Simulation summary

Formula	Symmetry	Case	Theory	Result	experimental value
Na5Mn6P6	Cmm2	-	r²SCAN	crystallographic density D_x 3.17 g/cm3; ΔE vs. competing phases 33 meV atom⁻¹; atomisation energy per atom 3.31 eV/atom; density of states at the Fermi level 0.26 per eV per atom	-
triclinic Ca7Mg3O10	P1, triclinic	-	r²SCAN+U	crystallographic density D_x 3.39 g/cm3	-
hexagonal NbSeS	P-6m2, hexagonal	-	optB86b-vdW	crystallographic density D_x 5.61 g/cm3; density of states at the Fermi level 0.938 per eV per atom	-
hexagonal TbAuBi	P6_3mc, hexagonal	-	r²SCAN	crystallographic density D_x 11.56 g/cm3; ΔE vs. competing phases 153 meV atom⁻¹; density of states at the Fermi level 0.35 per eV per atom	-
eta-Mn3N2	I4/mmm, tetragonal	-	r²SCAN+rVV10	crystallographic density D_x 6.13 g/cm3; ΔE vs. competing phases -68 meV atom⁻¹; atomisation energy per atom 4.64 eV/atom; density of states at the Fermi level 0.29 per eV per atom	-
NiRuSbO6	P42nm	-	r²SCAN+U	crystallographic density D_x 6.43 g/cm3; density of states at the Fermi level 0.037 per eV per atom	-
tetragonal Au3Mo2F20	P4/m, tetragonal	-	r²SCAN+U	crystallographic density D_x 3.20 g/cm3	-
monoclinic Co4AlP3	Pc, monoclinic	-	r²SCAN	crystallographic density D_x 6.43 g/cm3; ΔE vs. competing phases 32 meV atom⁻¹; atomisation energy per atom 4.58 eV/atom; density of states at the Fermi level 0.21 per eV per atom	-
NbCoGe	Pnma	-	r²SCAN	crystallographic density D_x 8.92 g/cm3; ΔE vs. competing phases 93 meV atom⁻¹; atomisation energy per atom 5.43 eV/atom; density of states at the Fermi level 0.27 per eV per atom	-
La3Cr3O8	Pmmm	-	r²SCAN	crystallographic density D_x 6.75 g/cm3; ΔE vs. competing phases 91 meV atom⁻¹; atomisation energy per atom 6.21 eV/atom; density of states at the Fermi level 0.05 per eV per atom	-
rhombohedral MnZrO3	R3c, rhombohedral	-	r²SCAN	crystallographic density D_x 5.32 g/cm3; ΔE vs. competing phases 42 meV atom⁻¹; atomisation energy per atom 6.45 eV/atom	-
hexagonal KLuO2	P6_3/mmc, hexagonal	-	r²SCAN	crystallographic density D_x 6.72 g/cm3; ΔE vs. competing phases -164 meV atom⁻¹; atomisation energy per atom 5.73 eV/atom	-
BaAl2Ge2	Pnma	-	r²SCAN	crystallographic density D_x 4.64 g/cm3; ΔE vs. competing phases -116 meV atom⁻¹; atomisation energy per atom 3.89 eV/atom; density of states at the Fermi level 0.051 per eV per atom	-
CsCl-type FeSi	-	-	r²SCAN	crystallographic density D_x 6.87 g/cm3; ΔE vs. competing phases 6 meV atom⁻¹; atomisation energy per atom 4.94 eV/atom; density of states at the Fermi level 0.13 per eV per atom	FeSi (P213): density = 6.1 g/cm³ (300 K)
monoclinic PbCl4	P2_1/c, monoclinic	-	GGA-PBE	crystallographic density D_x 3.47 g/cm3; ΔE vs. competing phases 101 meV atom⁻¹; atomisation energy per atom 2.35 eV/atom	-
tetragonal BaMoO2F	P4/mmm, tetragonal	-	GGA-PBE	crystallographic density D_x 6.51 g/cm3; ΔE vs. competing phases 472 meV atom⁻¹; atomisation energy per atom 5.37 eV/atom; density of states at the Fermi level 0.13 per eV per atom	-
cubic CaCu3Fe4O12	Im-3, cubic	-	r²SCAN	crystallographic density D_x 5.67 g/cm3; ΔE vs. competing phases -14 meV atom⁻¹; atomisation energy per atom 4.79 eV/atom; density of states at the Fermi level 0.05 per eV per atom	-
trigonal Pt2Al3	P-3m1, trigonal	spin polarization neglected	r²SCAN	crystallographic density D_x 9.83 g/cm3; atomisation energy per atom 5.51 eV/atom; density of states at the Fermi level 0.167 per eV per atom	Pt2Al3 (phase not stated): density = 9.862 g/cm³ (phase stable below 1794 K, X-ray)
KRuWO6	P4/nmm	-	r²SCAN	crystallographic density D_x 5.78 g/cm3; ΔE vs. competing phases 79 meV atom⁻¹; atomisation energy per atom 5.36 eV/atom	-
tetragonal Mn2OSe	I-42d, tetragonal	-	BEEF-vdW	crystallographic density D_x 4.73 g/cm3	-
monoclinic Li2CaBeN2	P2_1, monoclinic	-	r²SCAN	crystallographic density D_x 2.31 g/cm3; atomisation energy per atom 3.88 eV/atom	-
triclinic Li2CaZn5Fe2O10	P1, triclinic	-	r²SCAN	crystallographic density D_x 4.54 g/cm3; ΔE vs. competing phases 53 meV atom⁻¹; atomisation energy per atom 4.38 eV/atom	-
cubic RbBi3F10	Fm-3m, cubic	-	r²SCAN	crystallographic density D_x 6.89 g/cm3; ΔE vs. competing phases -16 meV atom⁻¹; atomisation energy per atom 3.87 eV/atom	-
Pb2HgF6	P-62m	-	r²SCAN	crystallographic density D_x 9.33 g/cm3; ΔE vs. competing phases 15 meV atom⁻¹; atomisation energy per atom 3.49 eV/atom	-
filled skutterudite LaRu4Sb12	-	-	r²SCAN	crystallographic density D_x 8.18 g/cm3; ΔE vs. competing phases -28 meV atom⁻¹; atomisation energy per atom 3.92 eV/atom; density of states at the Fermi level 0.49 per eV per atom	-
Li2MnSe2	R-3m	-	r²SCAN+rVV10	crystallographic density D_x 3.61 g/cm3; atomisation energy per atom 3.57 eV/atom	-
schreibersite (Fe3P)	-	-	r²SCAN	crystallographic density D_x 7.25 g/cm3; ΔE vs. competing phases -25 meV atom⁻¹; atomisation energy per atom 4.61 eV/atom; density of states at the Fermi level 0.48 per eV per atom	density = 7.132 g/cm³ (X-ray)
orthorhombic MgSiO3	Pnma, orthorhombic	-	GGA-PBE	crystallographic density D_x 3.97 g/cm3; ΔE vs. competing phases 218 meV atom⁻¹; atomisation energy per atom 5.67 eV/atom	density = 4.104 g/cm³ (perovskite)
orthorhombic AlNbBr8	Cmcm, orthorhombic	-	r²SCAN+D4	crystallographic density D_x 3.85 g/cm3; ΔE vs. competing phases -4 meV atom⁻¹	-
Zr2Mn2TlAl	Cmcm	-	GGA-PBE	crystallographic density D_x 8.03 g/cm3; ΔE vs. competing phases 158 meV atom⁻¹; atomisation energy per atom 4.37 eV/atom; density of states at the Fermi level 0.66 per eV per atom	-
monoclinic MgH2P2O5	Pm, monoclinic	-	GGA-PBE	crystallographic density D_x 1.25 g/cm3; ΔE vs. competing phases 23 meV atom⁻¹; atomisation energy per atom 4.69 eV/atom	-
hexagonal NaBeP	P6_3/mmc, hexagonal	-	LAK	crystallographic density D_x 2.06 g/cm3; ΔE vs. competing phases -115 meV atom⁻¹	-